Simulation summary

ScZrRuIn in P4mm
functional: PET-MAD-S 1.6 (machine-learned potential)
remark: without LO-TO splitting
highest zone-center phonon frequency: 248 cm⁻¹

osmium tetroxide in C2/c, #15, pressure: 1.5 GPa
functional: DFT-LDA
computed smallest direct gap: 3.184 eV

TaPd₉Ga₂ in I4/mmm, #139, ordering with I4/mmm symmetry, 56% of pairs unlike
functional: HSEsol
computed band gap: 0.00 eV

Zr₄CrC₂N₃ in I4mm, #107
functional: MACE-MPA-0 (machine-learned potential)
remark: not the ground state
formation energy: -1.13 eV per atom

Hf₃TiRh₄Ge₄ in Pm, #6
functional: HSE06 hybrid DFT
computed band gap: 0.00 eV

Pt₅Zn in P4/mmm, #123
functional: DFT-LDA
density of states within about 0.2 eV of the Fermi level: 1.241 states/eV per atom

SnS₂O₈ in C2/m, #12, pressure: 1 GPa
functional: r2SCAN+rVV10
longest distance from O to its first shell of neighbours: 1.524 Å
change in volume: -3.868 %

Mg₂HfZrRh₂Ga₂ in P4̄m2, #115, ordering with P4̄m2 symmetry, 67% of pairs unlike
functional: r2SCAN meta-GGA
lattice constant a: 4.575 Å
lattice constant c: 6.513 Å
density: 8.084 g/cm³
mean distance to the nearest neighbour: 2.795 Å

Sr₂CdBi₂ in Cmc2₁, #36
functional: SevenNet-0 (machine-learned potential)
formation energy: -0.72 eV per atom

Rb₂KAg₃Sb₂ in R3̄m, #166
functional: HSE06 hybrid DFT
computed smallest direct gap: 1.915 eV

FeAgCu2 in I-4m2
functional: DFT (PBEsol)
lowest optical phonon at the zone centre (negative if imaginary): 142.5 cm⁻¹

Sr₂PtPdPb₄ in Amm2, #38
functional: PET-MAD-S 1.6 (machine-learned potential)
volume: 27.1 Å³ per atom

TiPdNiAl in P6̄m2, #187, (101̄0) plane strained biaxially by +2%, remaining dimensions unchanged
functional: r2SCAN meta-GGA
density of states within about 0.2 eV of the Fermi level: 0.707 states/eV per atom
energy relative to the unstrained cell: 12.45 meV/atom
mean in-plane stress, positive in tension: 6.804 GPa

ZrGeO4 in P-4m2
functional: SCAN
remark: doubtful
hole mass (harmonic mean over directions): 1.578 m_e

Na₂AuCoO₄ in Pm, #6, -2% isotropic strain within the (100) plane
functional: DFT (PBEsol)
volume: 13.5 Å³ per atom

SmPd₃B in Pm3̄m, #221
functional: PBEsol+DMFT
remark: 4f levels left out
computed band gap: 0.00 eV